Calculated properties

Calculations on the reaction HfCp(NMe2)3 → C11H22HfN3* + H* (by C-H scission; HfCp(NMe2)3 = (cyclopentadienyl)tris(dimethylamido)hafnium) at a full inhibitor layer of butyltrihydroxysilane (bound by Si(nBu)(OH)3 → SiC4H11O3* + ½ H2; 5.4 per nm²) on W(110) (clean surface) (surface cell area 1.48 nm²) with optB88-vdW//r2SCAN+rVV10 (remark: not checked against measurements; a surface atom is drawn up, over an unknown barrier; from a constrained structure, not a true saddle; its electronic state is in doubt) yield a TS energy relative to separated reactants of 9.05 eV, an E_a from the adsorbed state of 9.82 eV and a ΔE_TS = E_TS(with inhibitor) − E_TS(without inhibitor), best site on each surface of 11.57 eV. Calculations on the reaction Mo(MeCp)(CO)2(NO) → Mo(MeCp)(CO)(NO)* + CO (Mo(MeCp)(CO)2(NO) = dicarbonyl(methylcyclopentadienyl)(nitrosyl)molybdenum) at a full inhibitor layer of bis(dimethylamino)dimethylsilane (bound by SiMe2(NMe2)2 + H* → SiC4H12N* + C2H7N; 2.1 per nm²), less one molecule per cell, on amorphous SiO2 with 4.1 OH per nm² (1.45 nm² cell) with ωB97M-V//r2SCAN+rVV10 (remark: not checked against measurements; one patch of a glass that a learned potential made; the reference layer relaxed to a lower form; the slab has a lower form) yield a TS energy relative to separated reactants of 0.93 eV, an E_a from the adsorbed state of 1.81 eV, a ΔE_TS = E_TS(with inhibitor) − E_TS(without inhibitor), best site on each surface of 0.42 eV, a ΔE, separated reactants → adsorbed products of 0.78 eV and a net reaction energy with reactants and products at infinite separation of 0.80 eV. Calculations on the reaction C8H18O3P* + H2 → OctPO3H2 + H* at a full inhibitor layer of octylphosphonic acid (bound by OctPO3H2 → PC8H18O3* + ½ H2; 5.4 per nm²) on Cu(111) (clean surface) (surface cell area 1.48 nm²) with optB88-vdW//r2SCAN+rVV10 (remark: r2SCAN+rVV10 missed its lab check on layers' densities and losses; a higher saddle may lie on the way) yield a TS energy relative to separated reactants of 1.04 eV and a largest barrier from a minimum on the path itself of 0.63 eV. Calculations on the reaction Ru(PhEt)(Et-chd) → Ru(Et-chd)* + PhEt* (Ru(PhEt)(Et-chd) = (1-ethyl-1,4-cyclohexadiene)(ethylbenzene)ruthenium) on Co(0001) (clean surface) (surface cell area 1.47 nm²) with optB88-vdW//r2SCAN+rVV10 (remark: r2SCAN+rVV10 missed its lab check on barriers; from a constrained structure, not a true saddle) yield a TS energy relative to separated reactants of -1.78 eV. With rev-vdW-DF2//r2SCAN+rVV10, we obtain for the reaction [C2H5O]* + Hf(MeCp)2Me(OMe) → Me* + [C2H5O]Hf(MeCp)2(OMe) (Hf(MeCp)2Me(OMe) = methoxo(methyl)bis(methylcyclopentadienyl)hafnium) at a full inhibitor layer of ethanol (bound by EtOH + OH* → C2H5O* + H2O; 5.9 per nm²), less one molecule per cell, on amorphous HfO2 surface bearing 6.7 OH groups per nm² (surface cell area 1.19 nm²) (remark: not checked against measurements; from a constrained structure, not a true saddle; one patch of a glass that a learned potential made) a TS energy relative to separated reactants of 2.19 eV and an E_a from the adsorbed state of 3.00 eV. With optB88-vdW//r2SCAN+rVV10, we obtain for the reaction HfCp(NMe2)3 → C11H22HfN3* + H* (by C-H scission; HfCp(NMe2)3 = (cyclopentadienyl)tris(dimethylamido)hafnium) at a full inhibitor layer of butyltrihydroxysilane (bound by Si(nBu)(OH)3 → SiC4H11O3* + ½ H2; 5.1 per nm²), less one molecule per cell, on Ru(0001) (clean surface) (surface cell area 1.57 nm²) (remark: not checked against measurements; a higher saddle may lie on the way; an unconfirmed saddle; the reference layer relaxed to a lower form) a TS energy relative to separated reactants of 1.97 eV, an E_a from the adsorbed state of 2.91 eV and a ΔE_TS = E_TS(with inhibitor) − E_TS(without inhibitor), best site on each surface of 4.14 eV. With optB88-vdW//r2SCAN+rVV10, we obtain for the reaction [C5H7O2]* + Mo(NMe2)4 → NMe2* + [C5H7O2]Mo(NMe2)3* (Mo(NMe2)4 = tetrakis(dimethylamido)molybdenum) at a full inhibitor layer of acetylacetone (enol) (bound by Hacac + OH* → C5H7O2* + H2O; 3.6 per nm²) on amorphous Al2O3 surface bearing 7.2 OH groups per nm² (surface cell area 1.11 nm²) (remark: not checked against measurements; from a constrained structure, not a true saddle; one patch of a glass that a learned potential made; the slab has a lower form; the top may be a constrained point on the way into the layer) a TS energy relative to separated reactants of 1.70 eV. Calculations on the reaction [C11H19O2]* + Mo(CO)6 → [C11H19O2]Mo(CO)5* + CO at a full inhibitor layer of 2,2,6,6-tetramethyl-3,5-heptanedione (enol) (bound by Hthd → C11H19O2* + ½ H2; 1.7 per nm²) on pristine (100) surface of TiN (surface cell area 1.78 nm²) with rev-vdW-DF2//r2SCAN+rVV10 (remark: not checked against measurements; from a constrained structure, not a true saddle) yield a TS energy relative to separated reactants of 2.18 eV.